First-principles data

BLYP run on Nb2MoVO8 in Pm, -1% uniaxial deformation along [100] finished: net magnetic moment μ = 0.15 μB per atom